gas-phase reaction AsH2I → AsH2 + I by a collision-limit estimate on r²SCAN-D4//PBE0-D3(BJ) (remark: not checked against measurements) => common logarithm of an upper bound on the high-pressure-limit rate constant in s⁻¹ at 200 °C -5.9, common logarithm of an upper bound on the high-pressure-limit rate constant in s⁻¹ at 300 °C -2.2, common logarithm of an upper bound on the high-pressure-limit rate constant in s⁻¹ at 400 °C 0.5